DFT results

corundum (Al2O3), C_O-C_O, charge 0, C1 symmetry, local vibrational mode: the only one, mainly a stretch of C-C by r²SCAN (remark: its lab check passed, but had no case like this) => isotope shift of the harmonic wavenumber (¹³C in place of ¹²C at both of the defect's C) -45.8 cm-1